crystal; symmetry; case; theory; remark; result
Ba2IrAu; R3m; +1.2% biaxial strain in the (0001) plane; r2SCAN meta-GGA; doubtful: the average over energy may be far from the value at the Fermi level itself, and can even change the other way; average DOS within approximately ±0.2 eV of the Fermi level 0.658 states/eV per atom
theta-Al₂Cu; -; -0.75% uniaxial deformation along [100]; DFT-LDA; -; "average DOS within approximately ±0.2 eV of the Fermi level 0.337 states/eV per atom; E_strained − E_unstrained 0.353 meV/atom; axial stress under uniaxial loading (tensile positive) -1.254 GPa"
HfZrPtCo; F4̄3m, no. 216; -; HSE06 hybrid DFT; without LO-TO splitting; maximum zone-center phonon frequency (no LO-TO splitting) 187 cm^-1
Ga₄SnSb₂Te; Fmm2, no. 42; +2.4% biaxial strain parallel to (001); r2SCAN meta-GGA; -; mean atomic volume 30 A^3/atom